Calculated properties

InHgBi2P2 in Pm, #6, on the lattice of InHgBi2As2 by r2SCAN+SOC (remark: doubtful: the cells may differ in a second way, such as a distortion that only some of them made, so their differences needn't come from the stated change) -> electronic density of states near the Fermi level (within about 0.2 eV) 0.416 states/eV per atom
MgZr2Ir3 in P4/mmm, #123 by r2SCAN+D3(BJ)-ATM -> electronic density of states near the Fermi level (within about 0.2 eV) 0.461 states/eV per atom
La2Ni3Sn in P-6m2 by HISS -> electronic density of states near the Fermi level (within about 0.2 eV) 0.445 states/eV per atom
CaScZn4 in Pmmm, #47, -1% biaxial strain in the (001) plane by hybrid DFT (HSE06) -> electronic density of states near the Fermi level (within about 0.2 eV) 0.415 states/eV per atom, strain energy E_s 1.460 meV per atom, average in-plane stress (tensile positive) -1.281 GPa